With the study of adsorption in BEEF-vdW (on RPBE's structures), we obtain for the (010) surface of AcRuGe2 (space group Cmcm) a BEEF-vdW ensemble standard deviation of the CO adsorption energy of 0.16 eV.